We ran revPBE on cubic rhenium trioxide (Pm3̄m) and found that its average DOS within approximately ±0.2 eV of the Fermi level is 0.223 states/eV per atom and its average Fermi velocity is 8.581 10⁵ m/s.
When AuInSn (P4/nmm) is calculated with DFT-LDA, the average DOS within approximately ±0.2 eV of the Fermi level is 0.398 states/eV per atom.
When LiGa (Fd3̄m) is calculated with LDA (VWN) (remark: doubtful), the average DOS within approximately ±0.2 eV of the Fermi level is 0.128 states/eV per atom.
We ran DFT (PBEsol) on rock-salt titanium carbide (under 3 GPa) and found that its average DOS within approximately ±0.2 eV of the Fermi level is 0.149 states/eV per atom, its unscreened plasma energy averaged over polarisation directions is 3.588 eV and its directionally averaged resistivity–mean free path product is 23.84 10⁻¹⁶ Ω m².